DFT results

## Mg₄ZnCdO₆ (Pm), (001) plane strained biaxially by -0.5%
PBE+D3(BJ) results
calculated bandgap energy: 2.53 eV

## NaLuTi₂O₆ (Amm2)
HSE06 results
calculated bandgap energy: 4.02 eV